DFT results

Calculations on Cu$_{2}$LiNaSe$_{2}$ (space group P4mm) with optB88-vdW yield an elastic stiffness constant C$_{13}$ of 33.96 GPa, an elastic stiffness constant C$_{33}$ of 58.67 GPa, an elastic stiffness constant C$_{44}$ of 18.16 GPa and a Hill-averaged Poisson ratio of 0.315.
Calculations on Al2NP (space group R-3m) with PBEsol yield an elastic stiffness constant C$_{13}$ of 108.4 GPa, an elastic stiffness constant C$_{33}$ of 303.2 GPa, an elastic stiffness constant C$_{44}$ of 77.64 GPa, a Hill-averaged Poisson ratio of 0.352, a speed of sound (longitudinal, polycrystalline) of 7.889 km s⁻¹ and a transverse sound velocity v$_{t}$ of the polycrystalline aggregate of 3.771 km s⁻¹.